Relaxed structures from a DFT study of these cases:
- an O vacancy with added H near the interface of amorphous Hf0.5Zr0.5O2 on amorphous SiO2
- an O vacancy near the interface of amorphous Hf0.5Zr0.5O2 on amorphous SiO2

They can include metastable forms and reference structures, such as a clean host or a free molecule. Learned potentials proposed many of the starting structures, and made any amorphous part.

A periodic cell (HHf20O150Si35Zr20, charge +1), relaxed in r2SCAN:
226
Lattice="11 0 0 0 11 0 0 0 24.4819" pbc="T T T"
Hf 8.036 7.362 0.131
Si 8.011 2.397 0.201
Zr 3.299 10.763 0.259
O 1.218 3.307 0.545
O 0.77 8.703 0.46
O 7.021 1.299 0.92
Hf 4.311 7.584 0.929
O 9.32 2.818 1.087
Zr 10.618 4.666 1.172
O 6.237 7.947 1.177
O 1.582 0.273 1.276
Hf 10.795 10.311 1.277
O 9.065 8.749 1.363
O 8.683 5.887 1.506
Zr 7.292 10.123 1.477
O 3.984 0.879 1.894
O 3.406 9.261 1.92
O 9.07 0.182 1.969
Zr 2.238 2.138 2.089
O 0.626 5.939 2.312
O 4.206 3.353 2.503
O 3.411 6.695 2.494
Hf 5.679 1.95 2.736
O 5.864 10.81 2.94
O 0.229 1.594 2.992
O 7.392 3.022 2.971
O 0.23 9.119 2.955
Hf 9.279 1.931 3.121
O 9.815 4.162 3.231
Hf 7.87 4.998 3.224
Hf 1.669 7.658 3.298
O 7.54 9.104 3.266
O 1.671 3.594 3.436
Zr 9.354 8.256 3.398
O 5.941 5.481 3.644
Zr 3.726 10.472 3.552
Zr 3.94 5.026 3.686
O 2.565 1.045 3.957
O 8.357 6.648 4.35
O 8.215 0.61 4.356
Zr 0.362 5.035 4.395
O 10.941 7.153 4.482
O 2.736 8.791 4.564
O 5.362 1.708 4.668
O 2.186 6.021 4.662
Zr 6.723 10.079 4.866
Hf 1.135 2.03 5.01
O 10.007 2.38 5.203
O 9.235 9.102 5.301
O 4.723 10.17 5.253
O 3.881 3.893 5.38
O 7.632 4.41 5.431
O 6.168 8.152 5.484
O 0.304 0.197 5.637
O 4.461 6.302 5.642
Zr 6.513 6.196 5.741
O 1.268 3.905 5.875
Zr 9.228 0.372 6.094
O 10.168 5.339 6.109
Hf 4.151 8.377 6.204
Zr 9.815 7.355 6.301
Hf 4.466 2.205 6.391
O 2.438 1.638 6.64
Zr 9.047 3.644 6.622
Hf 2.766 5.181 6.651
O 7.318 10.654 6.723
O 8.035 6.766 7.124
O 8.402 1.833 7.21
O 0.498 8.055 7.194
Zr 0.911 10.108 7.172
O 2.847 9.722 7.372
O 3.172 7.032 7.537
O 4.893 0.563 7.581
O 5.935 2.899 7.641
O 9.866 10.295 7.759
O 3.442 3.696 7.985
O 5.118 8.739 7.957
O 0.013 3.034 8.085
O 1.264 5.515 8.095
O 5.814 5.756 8.155
Zr 6.783 0.977 8.28
Zr 1.844 2.245 8.553
O 8.778 4.228 8.564
O 0.956 0.417 8.695
Hf 1.67 7.419 8.876
Hf 7.774 6.026 9.02
Hf 4.034 10.341 9.011
Hf 5.113 4.005 9.308
Zr 10.821 4.631 9.3
O 9.764 6.495 9.346
Hf 4.899 7.364 9.399
O 3.354 1.274 9.569
O 8.438 1.116 9.715
O 3.186 8.508 9.716
O 0.425 8.913 9.696
O 6.073 10.445 9.668
Zr 10.137 10.762 9.757
O 6.928 7.586 9.891
O 3.791 5.784 9.998
O 5.965 2.203 10.119
O 6.87 4.624 10.272
O 1.406 3.546 10.362
Hf 7.971 2.903 10.643
O 1.086 6.275 10.581
O 9.055 9.261 10.731
O 9.838 3.682 10.977
Zr 10.408 7.659 11.014
O 10.907 0.904 11.128
O 3.997 3.633 11.086
Zr 7.048 9.365 11.079
O 3.886 10.573 11.338
O 5.1 8.295 11.37
Hf 4.198 1.66 11.458
Hf 2.599 5.063 11.51
Hf 0.284 2.611 11.94
O 8.995 6.608 12.089
Si 4.168 9.286 12.27
O 7.353 10.892 12.271
O 2.382 1.875 12.428
O 7.84 2.445 12.52
O 0.354 7.935 12.705
O 5.418 1.563 12.989
O 1.014 4.354 13.037
Si 6.985 1.202 13.131
O 3.466 5.896 13.095
O 7.263 8.197 13.116
O 2.922 8.683 13.106
Si 8.405 7.071 13.492
O 5.208 9.733 13.473
O 0.305 1.911 13.831
Si 1.828 1.412 13.91
O 1.923 10.839 14.09
Si 0.056 7.631 14.249
Si 6.14 8.67 14.242
O 9.632 4.134 14.356
O 7.73 5.899 14.388
Si 0.23 4.566 14.472
Si 4.31 6.034 14.452
O 5.337 7.307 14.513
O 9.457 7.846 14.468
Si 2.308 9.343 14.464
O 7.396 0.942 14.679
O 5.067 4.605 14.682
O 0.376 6.142 14.748
O 2.752 2.134 15.006
O 1.006 8.623 15.085
Si 8.396 4.7 15.244
O 6.994 9.4 15.416
O 3.416 9.336 15.646
O 7.209 3.754 15.834
O 3.474 6.268 15.847
Si 7.614 10.871 15.838
O 0.71 3.903 15.87
Si 5.588 3.881 16.036
O 9.172 10.933 16.337
O 4.917 2.437 16.361
Si 3.367 1.989 16.485
O 9.15 5.266 16.59
O 0.263 1.482 16.946
O 3.081 0.515 17.058
Si 3.36 9.94 17.138
O 6.82 0.302 17.177
Si 0.883 2.985 17.165
O 5.098 4.8 17.304
Si 4.232 6.186 17.281
Si 9.972 0.682 17.524
O 2.471 2.934 17.468
O 5.373 7.319 17.517
O 4.772 9.806 17.835
Si 8.996 5.813 18.055
O 2.364 9.064 18.065
O 9.118 1.865 18.328
Si 6.165 10.373 18.301
O 3.151 6.481 18.448
O 7.661 6.551 18.387
O 0.107 3.563 18.509
O 10.274 6.565 18.602
O 7.04 9.041 18.638
Si 6.445 7.54 18.698
O 10.346 10.631 18.693
O 8.728 4.417 19.072
Si 2.642 7.875 19.138
Si 9.761 3.042 19.212
O 5.968 0.236 19.631
H 8.187 4.629 19.863
O 1.278 7.557 19.881
Si 10.733 7.242 20.01
O 5.92 7.112 20.169
Si 9.91 10.22 20.205
O 3.686 8.395 20.276
O 9.93 8.611 20.303
O 8.418 10.719 20.555
Si 7.019 0.473 20.812
O 9.736 2.828 20.807
O 7.274 2.059 20.88
O 10.442 6.171 21.193
Si 4.738 7.568 21.197
O 10.93 10.939 21.235
Si 8.403 2.782 21.769
O 3.944 6.299 21.805
O 7.847 4.289 21.984
O 6.336 10.997 22.179
O 5.419 8.522 22.328
Si 0.46 0.338 22.709
O 1.024 1.877 22.694
O 5.249 4.244 22.697
O 1.052 7.492 22.665
Si 10.659 6.601 22.764
O 2.635 4.115 22.877
Si 3.916 5.145 22.966
O 1.746 10.271 23.008
Si 6.13 9.733 23.14
O 8.579 2.026 23.178
Si 6.74 4.649 23.163
O 9.442 7.5 23.247
O 6.869 6.187 23.511
Si 1.992 2.818 23.625
Si 1.611 8.668 23.595
O 10.758 5.352 23.796
O 10.447 0.027 23.896
O 7.51 9.344 23.89
O 3.191 8.59 23.962
O 3.108 1.809 24.234
O 4.002 5.902 24.384
O 5.266 10.244 24.428
O 7.106 3.736 24.463

A periodic cell (HHf20O150Si35Zr20, charge +1), relaxed in r2SCAN:
226
Lattice="11 0 0 0 11 0 0 0 24.4819" pbc="T T T"
O 7.08 3.722 0.059
Hf 8.026 7.367 0.142
Si 8.008 2.388 0.197
Zr 3.283 10.77 0.274
O 0.747 8.693 0.462
O 1.195 3.3 0.571
O 7.034 1.278 0.931
Hf 4.304 7.597 0.946
O 9.325 2.804 1.079
Zr 10.61 4.684 1.174
O 6.229 7.988 1.211
O 1.561 0.275 1.297
Hf 10.785 10.297 1.283
O 9.05 8.743 1.388
O 8.685 5.874 1.495
Zr 7.287 10.123 1.498
O 3.973 0.884 1.905
O 3.394 9.267 1.936
O 9.082 0.178 2.003
Zr 2.23 2.145 2.109
O 0.623 5.947 2.332
O 4.21 3.356 2.507
O 3.414 6.713 2.521
Hf 5.682 1.957 2.742
O 0.243 1.629 3.03
O 7.399 3.018 2.982
O 0.232 9.12 2.97
O 5.857 10.822 2.954
Hf 9.288 1.94 3.129
O 9.815 4.17 3.235
Hf 7.866 4.997 3.211
Hf 1.673 7.665 3.323
O 7.551 9.141 3.307
Zr 9.355 8.276 3.436
O 1.704 3.62 3.456
O 5.937 5.484 3.636
Zr 3.72 10.481 3.567
Zr 3.931 5.026 3.688
O 2.571 1.058 3.98
O 8.342 6.656 4.335
O 8.228 0.631 4.384
Zr 0.363 5.043 4.407
O 10.94 7.16 4.511
O 2.741 8.803 4.585
O 5.382 1.725 4.683
O 2.188 6.035 4.682
Zr 6.719 10.125 4.891
Hf 1.146 2.051 5.038
O 10.015 2.406 5.229
O 9.258 9.106 5.345
O 4.718 10.201 5.274
O 3.902 3.916 5.397
O 7.624 4.422 5.431
O 6.176 8.191 5.5
O 0.319 0.221 5.674
Zr 6.526 6.228 5.715
O 4.476 6.331 5.652
O 1.282 3.924 5.893
Zr 9.242 0.396 6.12
O 10.171 5.347 6.124
Hf 4.164 8.404 6.224
Zr 9.839 7.364 6.344
Hf 4.489 2.231 6.408
Zr 9.031 3.671 6.631
O 2.463 1.665 6.664
Hf 2.783 5.207 6.66
O 7.33 10.684 6.748
O 8.034 6.769 7.125
O 8.422 1.855 7.242
O 0.524 8.081 7.214
Zr 0.923 10.135 7.213
O 2.86 9.75 7.394
O 4.912 0.593 7.604
O 3.202 7.053 7.564
O 5.955 2.926 7.668
O 9.88 10.336 7.796
O 3.463 3.73 8.006
O 5.133 8.777 7.977
O 0.04 3.052 8.118
O 1.281 5.541 8.094
O 5.822 5.782 8.2
Zr 6.801 1.008 8.307
Zr 1.873 2.279 8.577
O 8.795 4.257 8.582
O 0.986 0.447 8.737
Hf 1.694 7.441 8.891
Hf 7.787 6.055 9.037
Hf 4.049 10.375 9.032
Hf 5.128 4.04 9.335
Zr 10.841 4.66 9.304
O 9.794 6.544 9.294
Hf 4.913 7.396 9.413
O 3.385 1.314 9.598
O 3.2 8.544 9.736
O 0.447 8.946 9.708
O 6.094 10.481 9.691
O 8.455 1.151 9.751
Zr 10.161 10.811 9.79
O 6.944 7.63 9.892
O 3.796 5.823 10.027
O 5.985 2.237 10.156
O 6.891 4.653 10.298
O 1.426 3.583 10.39
O 1.092 6.29 10.575
Hf 7.991 2.935 10.679
O 9.077 9.308 10.754
O 9.855 3.728 11
Zr 10.41 7.681 10.989
O 4.018 3.674 11.12
Zr 7.066 9.393 11.089
O 10.916 0.946 11.178
O 5.114 8.33 11.388
O 3.922 10.615 11.364
Hf 4.233 1.698 11.485
Hf 2.618 5.102 11.54
Hf 0.304 2.663 11.966
O 8.93 6.64 11.978
Si 4.173 9.315 12.286
O 7.354 10.89 12.336
O 2.406 1.917 12.442
O 7.872 2.448 12.555
O 0.354 7.831 12.695
O 5.442 1.587 13.036
O 1.042 4.389 13.084
O 3.497 5.938 13.126
O 7.241 8.204 13.116
O 2.882 8.726 13.064
Si 7.006 1.218 13.174
Si 8.365 7.036 13.412
O 5.186 9.731 13.526
Si 1.861 1.46 13.924
O 0.341 1.97 13.869
O 1.926 10.886 14.099
O 7.683 5.825 14.239
Si 0.037 7.59 14.245
Si 6.147 8.677 14.268
O 9.657 4.157 14.384
O 9.428 7.761 14.412
Si 2.253 9.367 14.425
Si 0.254 4.576 14.527
Si 4.319 6.053 14.498
O 5.363 7.318 14.601
O 7.43 0.963 14.736
O 5.066 4.617 14.723
O 0.427 6.149 14.823
O 2.809 2.169 15.012
O 0.923 8.682 15.029
Si 8.398 4.76 15.227
O 7.039 9.416 15.427
O 3.354 9.3 15.602
Si 7.73 10.843 15.825
O 7.234 3.802 15.877
O 0.707 3.897 15.938
O 3.455 6.276 15.878
Si 5.609 3.913 16.076
O 9.332 10.866 16.217
O 4.981 2.439 16.398
Si 3.425 1.991 16.488
O 9.112 5.486 16.488
O 0.365 1.439 16.938
O 3.094 0.515 17.03
Si 3.442 9.948 17.065
Si 0.952 2.961 17.204
O 7.153 0.284 17.302
O 5.079 4.822 17.335
Si 4.166 6.18 17.336
Si 10.124 0.563 17.429
O 2.539 2.935 17.483
O 4.972 9.935 17.476
O 5.232 7.363 17.66
Si 8.915 5.757 18.049
H 8.171 1.661 18.071
O 2.548 9.094 18.092
O 9.135 1.843 18.179
O 7.571 6.532 18.312
Si 6.243 10.358 18.287
O 3.037 6.431 18.476
O 0.181 3.393 18.585
O 10.177 6.568 18.613
O 6.984 9.001 18.744
O 10.369 10.622 18.694
O 8.719 4.34 18.83
Si 6.401 7.487 18.768
Si 9.719 3.169 19.191
Si 2.629 7.869 19.155
O 5.922 0.25 19.578
O 1.19 7.697 19.804
Si 10.668 7.262 19.985
Si 9.872 10.225 20.212
O 5.92 7.053 20.25
O 3.675 8.334 20.314
O 9.835 8.622 20.31
O 8.388 10.814 20.449
O 9.627 2.8 20.749
Si 6.957 0.491 20.79
O 7.164 2.082 20.877
O 10.469 6.19 21.187
Si 4.724 7.517 21.249
O 10.883 10.933 21.25
Si 8.311 2.826 21.743
O 3.911 6.263 21.853
O 7.796 4.31 22.073
O 6.31 10.937 22.134
O 5.39 8.482 22.382
Si 0.422 0.338 22.724
O 0.98 1.878 22.71
O 1.042 7.517 22.655
O 5.205 4.218 22.797
Si 10.661 6.607 22.757
O 2.591 4.109 22.904
Si 3.875 5.127 23.025
O 1.716 10.282 23.019
O 8.517 2.034 23.147
Si 6.699 4.64 23.245
O 9.419 7.476 23.247
Si 6.111 9.714 23.151
Si 1.952 2.811 23.645
O 6.799 6.18 23.612
Si 1.597 8.677 23.602
O 10.783 5.368 23.801
O 10.409 0.021 23.908
O 7.498 9.346 23.898
O 3.174 8.607 23.982
O 3.077 1.804 24.243
O 3.94 5.906 24.433
O 5.248 10.265 24.42

A periodic cell (HHf20O150Si35Zr20, charge -1), relaxed in r2SCAN:
226
Lattice="11 0 0 0 11 0 0 0 24.4819" pbc="T T T"
O 7.027 3.735 0.03
Si 7.995 2.424 0.136
Hf 7.981 7.393 0.103
Zr 3.235 10.773 0.274
O 0.683 8.694 0.445
O 1.147 3.323 0.573
O 7.04 1.303 0.903
Hf 4.274 7.607 0.941
O 9.288 2.849 1.066
Zr 10.572 4.721 1.134
O 6.188 8.018 1.215
O 1.529 0.277 1.318
Hf 10.748 10.303 1.254
O 9.021 8.77 1.361
O 8.652 5.925 1.508
Zr 7.26 10.146 1.478
O 3.946 0.896 1.911
O 9.066 0.199 2.001
O 3.35 9.272 1.956
Zr 2.207 2.162 2.095
O 0.608 5.962 2.316
O 4.205 3.37 2.496
O 3.406 6.728 2.537
Hf 5.666 1.967 2.724
O 5.843 10.833 2.945
O 0.227 1.68 3.025
O 7.377 3.032 2.991
O 0.203 9.125 2.954
Hf 9.263 1.959 3.106
O 9.793 4.19 3.228
Hf 7.847 5.015 3.209
Hf 1.659 7.687 3.316
O 7.534 9.141 3.286
Zr 9.331 8.264 3.393
O 1.724 3.647 3.451
Zr 3.705 10.499 3.566
Zr 3.905 5.027 3.69
O 5.919 5.482 3.652
O 2.542 1.064 3.975
O 8.328 6.659 4.345
O 8.204 0.64 4.374
Zr 0.353 5.054 4.382
O 10.923 7.167 4.486
O 2.704 8.822 4.6
O 5.338 1.723 4.663
O 2.171 6.047 4.685
Zr 6.711 10.109 4.877
Hf 1.126 2.057 5.033
O 9.998 2.401 5.219
O 9.235 9.11 5.309
O 4.71 10.188 5.265
O 3.886 3.911 5.401
O 7.613 4.423 5.445
O 6.162 8.175 5.493
O 0.303 0.219 5.654
Zr 6.505 6.211 5.741
O 4.455 6.324 5.654
O 1.259 3.929 5.878
Zr 9.225 0.392 6.103
O 10.159 5.353 6.099
Hf 4.147 8.393 6.221
Zr 9.817 7.37 6.308
Hf 4.466 2.216 6.407
Zr 9.037 3.665 6.623
O 2.443 1.66 6.657
Hf 2.761 5.19 6.664
O 7.316 10.673 6.734
O 8.036 6.777 7.128
O 8.404 1.849 7.227
O 0.506 8.061 7.195
Zr 0.914 10.115 7.181
O 2.848 9.73 7.401
O 4.894 0.574 7.606
O 3.181 7.035 7.56
O 5.936 2.908 7.653
O 9.867 10.305 7.766
O 3.447 3.705 8.008
O 5.124 8.747 7.967
O 0.036 3.043 8.098
O 1.268 5.525 8.105
O 5.829 5.759 8.167
Zr 6.785 0.994 8.306
Zr 1.854 2.249 8.593
O 8.799 4.245 8.564
O 0.959 0.424 8.696
Hf 1.675 7.427 8.892
Hf 7.801 6.037 9.03
Hf 4.053 10.337 9.043
Hf 5.119 4.015 9.342
Zr 10.838 4.632 9.321
O 9.797 6.508 9.338
Hf 4.915 7.356 9.408
O 3.362 1.261 9.604
O 8.449 1.129 9.729
O 3.2 8.501 9.731
O 0.445 8.927 9.695
O 6.089 10.449 9.693
Zr 10.144 10.772 9.769
O 6.95 7.599 9.883
O 3.837 5.771 10.038
O 5.977 2.213 10.129
O 6.889 4.632 10.283
O 1.422 3.545 10.376
O 1.121 6.282 10.603
Hf 7.976 2.904 10.678
O 9.073 9.258 10.736
O 9.846 3.679 10.98
Zr 10.441 7.667 11.04
O 10.939 0.921 11.112
O 4.011 3.627 11.133
Zr 7.068 9.354 11.117
O 5.12 8.269 11.365
O 3.908 10.547 11.367
Hf 4.194 1.644 11.501
Hf 2.627 5.063 11.59
Hf 0.288 2.62 11.978
O 9.047 6.574 12.052
Si 4.208 9.255 12.294
O 7.425 10.889 12.278
O 2.398 1.845 12.464
O 7.853 2.432 12.543
O 0.388 7.949 12.721
O 5.451 1.518 12.987
O 1.097 4.317 13.024
O 7.328 8.137 13.087
O 2.989 8.638 13.147
Si 7.019 1.175 13.164
O 3.486 5.882 13.186
O 5.302 9.695 13.444
Si 8.453 6.983 13.481
O 0.313 1.876 13.834
Si 1.816 1.322 13.925
O 1.795 10.734 13.948
O 9.707 4.084 14.225
Si 6.226 8.627 14.233
O 7.788 5.79 14.323
Si 0.1 7.579 14.267
Si 0.278 4.519 14.478
Si 4.366 6.023 14.54
O 5.407 7.285 14.499
O 9.502 7.763 14.452
Si 2.306 9.32 14.469
O 7.411 0.9 14.703
O 5.084 4.578 14.727
O 0.489 6.095 14.695
O 2.792 1.875 15.058
O 1.054 8.552 15.121
Si 8.513 4.636 15.248
O 7.088 9.353 15.38
O 3.411 9.465 15.631
O 7.261 3.704 15.777
O 0.823 3.806 15.808
Si 7.671 10.819 15.86
O 3.65 6.337 15.98
Si 5.66 3.828 16.058
O 4.966 2.38 16.322
O 9.227 10.893 16.316
Si 3.43 1.921 16.542
O 9.382 5.108 16.49
O 0.328 1.417 16.915
H 8.008 6.756 17.019
O 6.839 0.175 17.189
Si 0.903 2.943 17.172
Si 3.429 9.902 17.188
O 3.264 0.493 17.266
O 5.131 4.681 17.349
Si 4.423 6.152 17.419
Si 10.008 0.671 17.519
O 2.509 2.899 17.451
O 5.689 7.098 17.725
O 4.861 9.571 17.789
Si 8.797 5.874 17.948
O 2.393 9.034 18.066
O 9.119 1.817 18.251
Si 6.21 10.224 18.32
O 10.235 6.543 18.448
O 0.124 3.482 18.486
O 3.313 6.517 18.547
O 8.598 4.352 18.664
O 10.365 10.603 18.686
O 7.135 8.98 18.754
Si 9.597 3.185 19.016
Si 6.653 7.434 18.998
Si 2.605 7.854 19.173
O 7.901 6.519 19.267
O 5.939 0.152 19.605
O 1.204 7.462 19.78
Si 10.623 7.177 19.862
Si 9.885 10.198 20.179
O 9.928 8.598 20.286
O 5.788 7.255 20.359
O 3.494 8.454 20.416
O 8.412 10.757 20.559
O 9.582 2.933 20.655
Si 6.985 0.476 20.779
O 7.142 2.068 20.883
O 10.411 6.167 21.141
O 10.899 10.917 21.24
Si 4.577 7.642 21.307
Si 8.305 2.888 21.648
O 3.807 6.347 21.906
O 7.719 4.342 22.038
O 6.292 10.976 22.148
O 5.243 8.556 22.497
O 0.984 7.544 22.632
Si 0.391 0.356 22.698
O 0.958 1.894 22.71
Si 10.599 6.625 22.677
O 5.137 4.266 22.78
O 2.539 4.138 22.918
Si 3.813 5.173 23.028
O 1.692 10.306 23.046
O 8.542 2.125 23.1
Si 6.645 4.657 23.209
O 9.363 7.487 23.214
Si 6.054 9.779 23.166
Si 1.909 2.834 23.646
O 6.741 6.189 23.636
Si 1.54 8.688 23.588
O 10.732 5.415 23.782
O 10.386 0.053 23.9
O 7.443 9.371 23.905
O 3.108 8.62 24.017
O 3.025 1.834 24.281
O 3.888 5.909 24.464
O 5.219 10.336 24.462

A periodic cell (HHf20O150Si35Zr20, charge -1), relaxed in r2SCAN:
226
Lattice="11 0 0 0 11 0 0 0 24.4819" pbc="T T T"
O 5.277 10.191 0.006
O 7.068 3.711 0.07
Hf 8.034 7.367 0.103
Si 8.003 2.378 0.174
Zr 3.321 10.783 0.229
O 0.762 8.719 0.46
O 1.217 3.312 0.555
Hf 4.333 7.621 0.919
O 7.037 1.278 0.954
O 9.316 2.805 1.076
Zr 10.617 4.669 1.15
O 6.257 7.946 1.228
O 1.623 0.263 1.302
Hf 10.813 10.331 1.288
O 9.073 8.742 1.366
O 8.703 5.893 1.51
Zr 7.285 10.099 1.469
O 4.004 0.887 1.888
O 3.388 9.252 1.937
O 9.079 0.163 1.993
Zr 2.253 2.139 2.072
O 0.641 5.934 2.309
O 4.227 3.358 2.507
O 3.442 6.705 2.496
Hf 5.697 1.944 2.726
O 0.233 1.582 2.982
O 7.402 3.024 2.997
O 0.244 9.117 2.962
O 5.857 10.797 2.95
Hf 9.277 1.922 3.099
O 9.821 4.16 3.228
Hf 7.886 5.001 3.204
Hf 1.69 7.661 3.28
O 7.555 9.107 3.282
O 1.676 3.583 3.434
Zr 9.365 8.253 3.381
Zr 3.73 10.473 3.54
Zr 3.959 5.035 3.68
O 5.957 5.482 3.652
O 2.578 1.05 3.956
O 8.365 6.644 4.349
O 8.207 0.614 4.361
Zr 0.373 5.035 4.375
O 10.953 7.149 4.471
O 2.735 8.784 4.574
O 5.372 1.7 4.667
O 2.201 6.016 4.652
Zr 6.721 10.082 4.864
Hf 1.14 2.03 4.997
O 10.012 2.369 5.198
O 9.255 9.1 5.3
O 4.719 10.165 5.253
O 3.89 3.889 5.378
O 7.636 4.41 5.447
O 6.171 8.153 5.486
O 0.311 0.193 5.633
O 4.472 6.297 5.644
Zr 6.525 6.193 5.735
O 1.271 3.903 5.867
Zr 9.231 0.371 6.086
O 10.176 5.335 6.092
Hf 4.153 8.372 6.2
Zr 9.821 7.35 6.284
Hf 4.469 2.197 6.382
O 2.44 1.638 6.636
Zr 9.061 3.641 6.615
Hf 2.766 5.172 6.642
O 7.322 10.65 6.724
O 8.045 6.77 7.125
O 8.403 1.832 7.204
O 0.497 8.049 7.194
Zr 0.914 10.101 7.166
O 2.849 9.72 7.372
O 3.159 7.028 7.523
O 4.896 0.556 7.583
O 5.931 2.894 7.635
O 9.869 10.295 7.755
O 3.441 3.694 7.986
O 5.117 8.728 7.959
O 0.016 3.029 8.08
O 1.262 5.504 8.091
O 5.819 5.754 8.158
Zr 6.785 0.973 8.282
Zr 1.844 2.239 8.553
O 8.787 4.234 8.553
O 0.959 0.411 8.688
Hf 1.666 7.408 8.874
Hf 7.782 6.029 9.023
Hf 4.043 10.331 9.015
Hf 5.113 3.999 9.308
Zr 10.822 4.622 9.306
O 9.773 6.488 9.356
Hf 4.904 7.355 9.406
O 3.356 1.267 9.562
O 8.441 1.116 9.708
O 3.184 8.493 9.709
O 0.427 8.905 9.698
O 6.077 10.438 9.674
Zr 10.134 10.754 9.755
O 6.933 7.588 9.889
O 3.793 5.773 10
O 5.968 2.202 10.108
O 6.874 4.621 10.267
O 1.4 3.531 10.364
O 1.088 6.257 10.577
Hf 7.965 2.896 10.651
O 9.058 9.259 10.739
O 9.834 3.674 10.973
Zr 10.415 7.651 11.033
O 10.908 0.905 11.108
O 3.993 3.622 11.084
Zr 7.05 9.361 11.115
O 3.871 10.555 11.324
O 5.097 8.283 11.363
Hf 4.174 1.647 11.464
Hf 2.592 5.05 11.522
Hf 0.275 2.602 11.962
O 8.972 6.636 12.069
O 7.377 10.923 12.242
Si 4.17 9.278 12.271
O 2.366 1.852 12.426
O 7.83 2.457 12.524
O 0.388 7.866 12.711
O 5.416 1.555 12.961
Si 6.985 1.205 13.141
O 1.008 4.317 13.065
O 3.45 5.898 13.084
O 7.286 8.233 13.137
O 2.946 8.677 13.13
O 5.24 9.752 13.428
Si 8.41 7.08 13.497
O 0.288 1.847 13.819
Si 1.824 1.388 13.925
O 1.965 10.82 14.104
O 9.617 4.166 14.345
Si 0.1 7.59 14.271
Si 6.137 8.693 14.26
O 7.711 5.907 14.353
Si 4.296 6.053 14.448
Si 0.221 4.536 14.521
O 5.319 7.328 14.457
O 9.499 7.814 14.457
Si 2.361 9.333 14.514
O 7.374 0.939 14.676
O 5.064 4.637 14.667
O 0.439 6.11 14.779
O 2.742 2.15 14.987
O 1.045 8.602 15.087
Si 8.397 4.749 15.27
O 6.952 9.424 15.435
O 3.487 9.325 15.667
O 7.199 3.796 15.828
O 3.455 6.3 15.829
O 0.652 3.81 15.894
Si 7.479 10.923 15.918
Si 5.583 3.93 16.041
O 4.889 2.5 16.334
O 9.023 10.949 16.447
Si 3.362 1.998 16.475
O 9.152 5.369 16.553
O 3.131 0.507 17
O 0.216 1.398 17.012
O 6.539 0.404 17.112
Si 0.832 2.91 17.227
Si 3.476 9.948 17.179
O 5.077 4.854 17.29
Si 4.222 6.245 17.272
O 2.438 2.893 17.466
O 5.333 7.398 17.454
Si 9.852 0.708 17.616
O 4.843 9.836 17.918
O 2.404 9.091 18.05
Si 8.914 5.763 18.096
O 7.595 6.608 18.233
O 9.051 1.968 18.271
O 3.148 6.513 18.45
Si 6.226 10.539 18.496
O 0.127 3.502 18.572
O 10.182 6.614 18.596
Si 6.449 7.638 18.614
O 7.084 9.113 18.595
O 10.144 10.673 18.823
O 8.708 4.448 19
H 7.495 0.353 19.109
Si 2.621 7.907 19.138
Si 9.65 3.164 19.185
O 1.23 7.583 19.821
Si 10.689 7.242 19.984
O 5.558 10.969 19.951
O 5.894 7.221 20.094
O 3.603 8.401 20.339
Si 9.8 10.202 20.339
O 9.912 8.594 20.389
Si 6.938 0.399 20.737
O 7.166 2.013 20.847
O 9.644 2.808 20.779
O 8.379 10.597 20.974
O 10.494 6.159 21.191
Si 4.75 7.615 21.167
O 10.936 10.914 21.277
Si 8.297 2.761 21.7
O 4.017 6.305 21.802
O 7.773 4.25 22.062
O 6.32 0.09 22.277
O 5.43 8.537 22.342
Si 0.451 0.372 22.718
O 1.03 1.907 22.696
Si 10.686 6.604 22.738
O 1.069 7.518 22.67
O 5.199 4.216 22.808
O 2.608 4.161 22.888
Si 3.906 5.181 22.974
O 1.749 10.314 23.044
Si 6.137 9.776 23.127
O 8.521 2.026 23.152
Si 6.707 4.608 23.227
O 9.452 7.474 23.248
Si 1.989 2.849 23.62
O 6.833 6.151 23.6
Si 1.611 8.699 23.596
O 10.801 5.375 23.806
O 10.469 0.09 23.943
O 7.503 9.332 23.91
O 3.19 8.634 23.97
O 3.103 1.841 24.251
O 3.948 5.956 24.39
